At the r2SCAN+SOC level, neutral antisite Zr on the Al sublattice (Zr_Al) in Al2 P1 Zr6 in P31m, No. 157 (pure-element reservoirs, 54-atom supercell) (remark: doubtful: it includes the strain energy of another functional's geometry) shows a formation energy of 1.68 eV.

At the hybrid DFT (HSE06) level, Al2 O7 Si2 in C2/m, No. 12 shows a lattice constant a of 5.939 Å, a lattice constant b of 8.000 Å, a lattice constant c of 4.627 Å, a density of 3.447 g/cm³, a mean distance to the nearest neighbour of 1.666 Å and a β of the conventional cell of 103.2 °. In the lab, Al2 O7 Si2 (metakaolinite) shows a density of 2.6 g/cm³ (298 K).

At the r2SCAN+rVV10 level, Co1 Ni1 Sb2 Zr2 in I-42d, No. 122 shows a density of states within about 0.4 eV of the Fermi level of 0.448 states/eV per atom.

According to hybrid DFT (HSE06), the Ge3 Se2 Sn2 Te3(11-20) surface in R3m, No. 160 (film 4.2 angstroms in thickness) has an ionization energy of 5.15 eV.

At the DFT (PBEsol) level, the (11-20) surface of PdAu2 in R-3m (4.3 Å film) (remark: doubtful) shows a density of states within about 0.2 eV of the Fermi level of 0.716 states/eV per atom.

According to DFT (LDA), a (001)-oriented film of Al2 Ca1 Ga1 (thickness ≈ 11 Å, indices referred to the ordered cell) (remark: doubtful) has a density of states within about 0.2 eV of the Fermi level of 0.443 states/eV per atom.

At the DFT (PBEsol) level, a neutral Pd vacancy (site 4 of 5) in Mn3Pd12Sb in P4/mmm (32-atom cell, from the pure elements) shows a formation energy of 1.68 eV.

At the PET-OMat-S (machine-learned potential) level, Co3 Fe1 Ni4 in R3m, No. 160 (remark: without LO-TO splitting) shows a highest zone-center phonon of 284 cm⁻¹.